## the reaction HCHO* → HCO* + H* on Rh(111) precovered with 1.9 (Cp) per nm², 1.57 nm² cell
rev-vdW-DF2 results
remark: this method missed its lab check on clean surfaces' barriers
energy barrier for the surface reaction from the adsorbed initial state: 0.09 eV
activation energy of the reverse reaction from the separately adsorbed products: 0.64 eV

## the reaction Al(C2H5)(acac)* → Al(acac)* + C2H5* on Al/Ru-terminated RuAl(110), acac: acetylacetonate
RPBE//rev-vdW-DF2 results
remark: the top lies below the separated reactants or products
energy barrier for the surface reaction from the adsorbed initial state: -0.31 eV

## the reaction NiF2* → NiF* + F* on Ni/Si-terminated NiSi(010) (axes b < a < c)
optB88-vdW//rev-vdW-DF2 results
remark: the same calculation in rev-vdW-DF2 missed its lab check
energy barrier for the surface reaction from the adsorbed initial state: 0.10 eV

## RuO$_{3}$* → RuO$_{2}$* + O* on Ru(0001) already carrying 15.7 × 10¹⁴ Si adatoms/cm², supercell area of 1.02 nm²
r2SCAN+rVV10//rev-vdW-DF2 results
remark: the same calculation in rev-vdW-DF2 missed its lab check on clean surfaces' barriers; the surface itself rearranges; an adsorbed state may be short-lived; the barrier may be far too high, as the path may not begin at the reactant's lowest pose; the layer is metastable; only an estimate, as no saddle converged
energy barrier for the surface reaction from the adsorbed initial state: 0.64 eV